DFT results

Within strained cells' levels (r2SCAN, without spin-orbit coupling), AlYLa2Te6 in No. 36 (temperature: 900, bands: hse06, carriers: holes, doping: 19) is found to have a deformation potential constant for holes of 2.2 eV.